| Compound | Symmetry | Case | Functional | Remark | Result | experiment |
|---|---|---|---|---|---|---|
| Al2O6SrZr | P4/mmm, #123 | - | HSE03 | - | calculated minimum direct band gap 3.501 eV | - |
| Ag2Au3In2Sn2 | Imm2, #44 | biaxially strained by -1.5% in the (100) plane | GGA-PBE | - | average DOS within approximately ±0.2 eV of the Fermi level 0.362 states/eV per atom; energy relative to the unstrained structure 2.738 meV/atom; ⟨σ_∥⟩ (tension positive) -1.258 GPa | - |
| ordered Mg0.5Zn0.5S0.5Se0.5 | P3m1, #156 | - | HSE06@PBE | - | calculated minimum direct band gap 2.873 eV | - |
| GeAsSe | - | sheet, +1% uniaxial strain in its plane, at right angles to a shortest lattice vector | GGA-PBE | without LO-TO splitting | ω_max(Γ) 313 cm^-1 | - |
| Ag3CoIn2O6 | C2/m, #12 | - | HSE03 | - | calculated bandgap 1.9 eV | - |
| rock-salt HLi | - | -1.6% strain applied along the [111] axis | GW (G0W0@LDA) | - | calculated minimum direct band gap 4.615 eV | - |
| PtNiGeSi | Pm | - | PET-OMat-S (machine-learned potential) | - | formation energy per atom -0.5 eV/atom | - |
| AgCr3Cs2F12 | R-3m, #166 | - | PBE+U | - | cell volume per atom 17 Å³/atom | - |
| WMoSe4 | - | sheet, -1% biaxial strain in its plane | GFN1-xTB (tight binding) | - | lowest zone-centre optic mode frequency (negative when imaginary) 90.34 cm^-1 | - |
| MoReS8W2 | Pm, #6 | - | PBE+D3(BJ) | - | formation energy per atom -0.8 eV/atom | - |
| cubic BaTiO3 | Pm-3m | +3% biaxial strain in the (001) plane | HSE | - | calculated minimum direct band gap 3.035 eV | unstrained BaTiO3 (Pm-3m): band gap = 3.41 eV (thermal gap from high-temperature equilibrium conductivity (above 600 C), conductivity minimum vs PO2) |
| Al5As7In2 | I-4m2, #119 | - | SevenNet-l3i5 (machine-learned potential) | - | cell volume per atom 25 Å³/atom | - |
| TiSi5N8 | F-43m | - | GGA-PBEsol | - | low-frequency dielectric constant 15 | - |
| AlGaO4Zn | R3m, #160 | +1.12% [11-20]/[1-100] shear strain | GGA-PBEsol | doubtful | reciprocal of the direction-averaged inverse hole effective mass 1.280 m₀ | - |
| TiTaAl2 | C2/m | -0.75% uniaxial strain along [010] | DFT-LDA | - | average DOS within approximately ±0.4 eV of the Fermi level 0.622 states/eV per atom | - |
| Al10CoW | R-3, #148 | - | PET-OMat-S (machine-learned potential) | without LO-TO splitting | ω_max(Γ) 406 cm^-1 | - |